Simulation summary

cristobalite-type PON [I212121, #24] / diffusion Monte Carlo on cohesion (with LDA's fixed nodes) / DMC cohesive energy: 4.90 eV per atom
tetragonal AlAsO4 [I-4, #82] / diffusion Monte Carlo on cohesion (with LDA's fixed nodes) / DMC cohesive energy: 5.20 eV per atom
halite (NaCl) / diffusion Monte Carlo on cohesion (with LDA's fixed nodes) / DMC cohesive energy: 3.33 eV per atom [expt.: cohesive energy 640 kJ/mol (enthalpy of atomization)]
orthorhombic SrZrO3 [Imma, #74] / diffusion Monte Carlo on cohesion (with LDA's fixed nodes) / DMC cohesive energy: 6.74 eV per atom
orthorhombic (ClO2F)(ClOF3) [Pnma, #62] / diffusion Monte Carlo on cohesion (with LDA's fixed nodes) / DMC cohesive energy: 1.83 eV per atom
orthorhombic LiBe2BO4 [Pmn21, #31] / diffusion Monte Carlo on cohesion (with LDA's fixed nodes) / DMC cohesive energy: 6.03 eV per atom
SrC2-II / diffusion Monte Carlo on cohesion (with LDA's fixed nodes) / DMC cohesive energy: 5.82 eV per atom
tetragonal CdZnTe2 [P-4m2, #115] / diffusion Monte Carlo on cohesion (with LDA's fixed nodes) / DMC cohesive energy: 2.40 eV per atom